When the (110) surface of Pt3Au in Pmmm (11.4 Å film) is calculated with hybrid DFT (HSE06), the work function Φ is 5.73 eV.
When the (110) facet of Mg3Sc4Ru in P4/mmm (6.8 Å film) is calculated with DFT (r2SCAN), the work function Φ is 3.49 eV.
When the (100) surface of Hf2Zr3Rh3 in Immm (8.5 Å film) is calculated with DFT-PBEsol, the work function Φ is 3.93 eV.
When the (10-10) facet of LaY2In6 in P6/mmm (22.1 Å film) is calculated with DFT (LDA), the work function Φ is 4.29 eV.
We ran r2SCAN+SOC on the (110) surface of YPtPdIn in F-43m (9.5 Å film) and found that its work function Φ is 3.58 eV.
We ran DFT (r2SCAN) on the (010) facet of Ni7In3 in C2/m (3.8 Å film) and found that its work function Φ is 4.51 eV.
When the (11-20) surface of PdNi2InSb in P3m1 (8.4 Å film) is calculated with hybrid DFT (HSE06), the work function Φ is 4.68 eV.
When the (010) facet of CoPt5 in Cmmm (11.6 Å film) is calculated with DFT (r2SCAN), the work function Φ is 5.43 eV.
When the (010) facet of ScAsTe in Pnma (9.7 Å film) is calculated with DFT (LDA), the work function Φ is 4.75 eV.
We ran vdW-DF3-opt1 on the (110) facet of Ti3AuAl2 in P4/mmm (4.0 Å film) and found that its work function Φ is 4.22 eV.
When the (10-10) facet of Sc3NiAl3Si2 in P-62m (5.7 Å film) is calculated with vdW-DF2, the work function Φ is 3.94 eV.
We ran DFT (LDA) on the (110) facet of ZrNb2Mo in P4/mmm (6.8 Å film) and found that its work function Φ is 4.06 eV.
We ran hybrid DFT (HSE06) on the (001) surface of FeCo5Ga6 in Immm (6.0 Å film) (remark: doubtful) and found that its work function Φ is 4.58 eV.
We ran optB88-vdW on the (001) facet of La3Ni3Ge2 in Cmcm (7.9 Å film) and found that its work function Φ is 2.90 eV.
We ran r2SCAN+rVV10 on the (10-10) facet of Sc3CoIn in P63/mmc (11.8 Å film) and found that its work function Φ is 3.45 eV.
When the (11-20) facet of Ta2W in P-3m1 (9.1 Å film) is calculated with DFT-PBEsol, the work function Φ is 4.78 eV.